Calculated properties

According to r²SCAN+D3(BJ), a freestanding sheet of Hf3ZrSe8 (C2/m) (N = 2 layers) has an ionization potential of 5.90 eV.